Calculated properties

At the MACE-MPA-0 (machine-learned potential) level, LuTi2Ir2 (I4/mmm) shows a formation energy from the elements of -0.8 eV per atom.
At the r2SCAN level, CoPdNi2 (R-3m) shows a formation energy from the elements of 0.1 eV per atom.
According to r2SCAN, RhPt2Al2 (Cmmm) has a formation energy from the elements of -1.0 eV per atom.
According to PBEsol, ordered SrGe0.25Si0.75 (Pmm2) has a formation energy from the elements of -0.6 eV per atom.